Pt2NiCuAl6 (P3m1) by r2SCAN meta-GGA -> atomic volume 15.1 Å^3/atom
RbInBr2 (C2/c) by MACE-MPA-0 (machine-learned potential) (remark: doubtful: it relaxed to a cell whose proportions differ from the given one's by over 8%) -> atomic volume 42.2 Å^3/atom
RbPdF6 (R-3m) by r2SCAN meta-GGA -> atomic volume 15.8 Å^3/atom
La2PtCuGe4 (Amm2) by PET-MAD-S 1.6 (machine-learned potential) -> atomic volume 20.6 Å^3/atom
CaZrIr2 (P4/mmm) by r2SCAN+SOC -> atomic volume 18.8 Å^3/atom
Cs2RbI3Br6 (C2/m) by r2SCAN meta-GGA -> atomic volume 39.9 Å^3/atom
Sc2NbSi2 (P4/mbm) by SevenNet-l3i5 (machine-learned potential) -> atomic volume 18.3 Å^3/atom
Ta2MoPt (P4/mmm) by r2SCAN meta-GGA -> atomic volume 16.7 Å^3/atom
La2PbO5 (Pbam) by HISS -> atomic volume 13.9 Å^3/atom
AgS2 (Pa-3) by vdW-DF-cx -> atomic volume 19.5 Å^3/atom
Rh2In5 (C2/m) by r2SCAN meta-GGA -> atomic volume 20.3 Å^3/atom
SrScSn (P4/nmm) by r2SCAN meta-GGA -> atomic volume 31.6 Å^3/atom